crystal & space group & functional & result \\
\hline
NbZrTa$_2$N$_4$ & Pmm2, orthorhombic & DFT (r2SCAN) & volumetric mass density 11.43 g cm⁻³; average distance from each atom to its closest neighbor 2.200 Å; a 3.007 Å; b 5.571 Å; c 5.222 Å; ⟨d$_{NN}$⟩ (Nb site, 6-fold coordination) 2.237 Å \\
Y3HfN4 & Cmmm & DFT (PBEsol) & computed band gap 0.00 eV \\